DFT results

## Al (Fm-3m, no. 225), As on Al's site at the intrinsic stacking fault on (111)
r2SCAN (VASP) results
remark: this method missed its lab check
change in the fault energy per 1% of sites (estimated for a dilute random solution): -6.6 mJ/m²

## α-Al2O3, complex of a missing Al atom and a Cl-for-O substitution, defect charge +1, electron spin 1/2, point symmetry ~C1
PBEsol on HSE06 geometries results
remark: the ground state is unsure
net spin on all the Al atoms: 0.01 electrons
net spin on all the Cl atoms: 0.19 electrons
net spin on all the O atoms: 0.80 electrons